Formula; Symmetry; Functional; Lightness (L*); CIELAB a* (+ red, − green); b*; Chroma in the CIE L*a*b* colour space
tetragonal YPdPt2; P4/mmm, no. 123; r2SCAN; 79; -1; -1; 2
tetragonal Ti6FeCo; I4/mmm, no. 139; r2SCAN; 78; 0.00; 2; 2
tetragonal La4GaGe2; I-42d, no. 122; r2SCAN; 75; -1; 3; 3
orthorhombic BaAgSi2; Cmcm, no. 63; r2SCAN; 70; 3; -1; 3
MnNi4; I4/m; r2SCAN; 84; 0.00; 4; 4
FePdAu2; P4/mmm; r2SCAN; 81; 2; -1; 3
tetragonal Ca3LaMg4; P4/mmm, no. 123; r2SCAN; 81; 3; 1; 3
tetragonal La8Si5As; I-4, no. 82; r2SCAN; 72; 0.00; -1; 1
orthorhombic Co3Ge; Cmcm, no. 63; r2SCAN; 80; -4; 3; 5
Ca2MgPt3Al4; P-4m2; r2SCAN; 87; -1; 11; 11
hexagonal MnGa2Al6; P-62m, no. 189; r2SCAN; 89; 0.00; -3; 3
monoclinic Sc6PSe3S2; C2/m, no. 12; r2SCAN; 62; 17; 28; 33
tetragonal CaCu8P4; I4/m, no. 87; r2SCAN; 72; 0.00; -1; 1
orthorhombic La6Ge2Si; Immm, no. 71; r2SCAN; 79; 3; 3; 4
orthorhombic GaSbS; Cmc21, no. 36; r²SCAN+rVV10; 74; 4; 16; 17
monoclinic Sc6Ge2Se3S; C2/m, no. 12; r2SCAN; 69; 0.00; 7; 7
tetragonal La2MgPd4Sn3; P-4m2, no. 115; r2SCAN; 76; -5; 19; 20
rhombohedral Sc4PdGaAl2; R-3m, no. 166; r2SCAN; 76; 0.00; 4; 4
tetragonal Ti3CoIr2; P4/mmm, no. 123; r2SCAN; 77; 2; 0.00; 2
orthorhombic Sc2Pt3Si5; Ibam, no. 72; r2SCAN; 76; 1; 0.00; 1
orthorhombic Nb3Rh3Ir2; Pmmm, no. 47; r2SCAN; 83; 0.00; -1; 1
tetragonal YScPd2; P4/mmm, no. 123; r2SCAN; 73; 6; 18; 19
tetragonal BaRh2Sb2; P4/nmm, no. 129; r2SCAN; 73; -2; 11; 12
tetragonal Sc4HfPd5; P4/mmm, no. 123; r2SCAN; 71; 8; 30; 31